First-principles data

Q: What does r2SCAN + T-matrix and Boltzmann transport give for interstitial Pt in wurtzite AlN [P63mc] (neutral, 1e20 defects/cm³, averaged over directions) (remark: this method missed its lab check)?
A: The lattice thermal conductivity at 200 K is 87.2 W/(m K), the lattice thermal conductivity at 400 K is 66.6 W/(m K) and the lattice thermal conductivity at 600 K is 53.5 W/(m K).